DFT results

We ran DFT (r2SCAN) on the 193Ir Mössbauer parameters of CaIr5P2 [Immm, orthorhombic] and found that its mean isomer shift against Ir metal is -0.41 mm/s.
We ran DFT (r2SCAN) on the 193Ir Mössbauer spectrum of Ti2CoIr2CuIn2 [P-4m2] and found that its mean isomer shift against Ir metal is 0.61 mm/s.
When the 193Ir Mössbauer parameters of Y2Ir9B6 [P6/mmm, hexagonal] is calculated with DFT (r2SCAN), the mean isomer shift against Ir metal is -0.11 mm/s.
When the 193Ir Mössbauer parameters of Ir3ZnIn2 [P4/mmm, tetragonal] is calculated with DFT (r2SCAN), the mean isomer shift against Ir metal is -1.53 mm/s.
We ran DFT (r2SCAN) on the 193Ir Mössbauer parameters of Ir2GeSi [P21/c, monoclinic] and found that its mean isomer shift against Ir metal is -0.57 mm/s.
When the 193Ir Mössbauer parameters of ZrIr6Ga5 [Cmmm, orthorhombic] is calculated with DFT (r2SCAN), the mean isomer shift against Ir metal is -0.66 mm/s.
When the 193Ir Mössbauer parameters of Nb5Ir4Pt [P4/mmm, tetragonal] is calculated with DFT (r2SCAN), the mean isomer shift against Ir metal is 1.12 mm/s.
When the 193Ir Mössbauer parameters of Nb2Ir2GeSi [Pm, monoclinic] is calculated with DFT (r2SCAN), the mean isomer shift against Ir metal is 1.38 mm/s.
We ran DFT (r2SCAN) on the 193Ir Mössbauer spectrum of SnIrTe [P21] and found that its mean isomer shift against Ir metal is -0.63 mm/s.
We ran DFT (r2SCAN) on the 193Ir Mössbauer spectrum of Mg2Ir3In [Cmmm] and found that its mean isomer shift against Ir metal is -0.81 mm/s.
We ran DFT (r2SCAN) on the 193Ir Mössbauer parameters of Ir2Ga [Cmc21, orthorhombic] and found that its mean isomer shift against Ir metal is -0.53 mm/s.
When the 193Ir Mössbauer spectrum of Rh3Ir7 [C2/m] is calculated with DFT (r2SCAN), the mean isomer shift against Ir metal is 0.28 mm/s.
When the 193Ir Mössbauer spectrum of SrLa8Ir5 [C2/m] is calculated with DFT (r2SCAN), the mean isomer shift against Ir metal is 3.37 mm/s.
We ran DFT (r2SCAN) on the 193Ir Mössbauer spectrum of Sc2Ir12Si7 [P-6] and found that its mean isomer shift against Ir metal is -0.37 mm/s.
We ran DFT (r2SCAN) on the 193Ir Mössbauer spectrum of FeCoIr4 [Cmc21] and found that its mean isomer shift against Ir metal is 0.45 mm/s.
When the 193Ir Mössbauer parameters of ScHf3Ir4 [Pmmm, orthorhombic] is calculated with DFT (r2SCAN), the mean isomer shift against Ir metal is 1.12 mm/s.
When the 193Ir Mössbauer spectrum of Sr2Ir3In5 [Cmc21] is calculated with DFT (r2SCAN), the mean isomer shift against Ir metal is 0.34 mm/s.
When the 193Ir Mössbauer parameters of Hf4MoIr3 [I4/mmm, tetragonal] is calculated with DFT (r2SCAN), the mean isomer shift against Ir metal is 1.30 mm/s.
When the 193Ir Mössbauer parameters of Mg2TiIr5B2 [P4/mbm, tetragonal] is calculated with DFT (r2SCAN), the mean isomer shift against Ir metal is 0.02 mm/s.
When the 193Ir Mössbauer parameters of Sr6Ir2In [Immm, orthorhombic] is calculated with DFT (r2SCAN), the mean isomer shift against Ir metal is 1.84 mm/s.
We ran DFT (r2SCAN) on the 193Ir Mössbauer parameters of La6RuIr2Au [R3, rhombohedral] and found that its mean isomer shift against Ir metal is 3.45 mm/s.
We ran DFT (r2SCAN) on the 193Ir Mössbauer parameters of Cr2Rh3Ir3 [Pmmm, orthorhombic] and found that its mean isomer shift against Ir metal is 0.93 mm/s.
We ran DFT (r2SCAN) on the 193Ir Mössbauer parameters of YIr2GeSi [P4/nmm, tetragonal] and found that its mean isomer shift against Ir metal is 0.53 mm/s.
We ran DFT (r2SCAN) on the 193Ir Mössbauer spectrum of Cr2CoIr5 [Amm2] and found that its mean isomer shift against Ir metal is 0.79 mm/s.
When the 193Ir Mössbauer parameters of Ra4GdIr3O12 [R-3m, rhombohedral] is calculated with DFT (r2SCAN), the mean isomer shift against Ir metal is -0.60 mm/s.
When the 193Ir Mössbauer spectrum of CoNi2Ir3 [C2/m] is calculated with DFT (r2SCAN), the mean isomer shift against Ir metal is 0.70 mm/s.
We ran DFT (r2SCAN) on the 193Ir Mössbauer parameters of NiIr2O6 [P321, trigonal] and found that its mean isomer shift against Ir metal is -0.60 mm/s.
When the 193Ir Mössbauer parameters of YIr3P2 [C2/m, monoclinic] is calculated with DFT (r2SCAN), the mean isomer shift against Ir metal is -0.59 mm/s.
We ran DFT (r2SCAN) on the 193Ir Mössbauer parameters of Y2ScIr4Ga3 [P-4m2, tetragonal] and found that its mean isomer shift against Ir metal is 0.74 mm/s.
When the 193Ir Mössbauer spectrum of Sc5Ir6Zn [Immm] is calculated with DFT (r2SCAN), the mean isomer shift against Ir metal is 0.71 mm/s.
When the 193Ir Mössbauer spectrum of ScHf2Ir3 [P4/mmm] is calculated with DFT (r2SCAN), the mean isomer shift against Ir metal is 1.13 mm/s.
We ran DFT (r2SCAN) on the 193Ir Mössbauer parameters of Hf2Ir5Si3 [Cmc21, orthorhombic] and found that its mean isomer shift against Ir metal is -0.15 mm/s.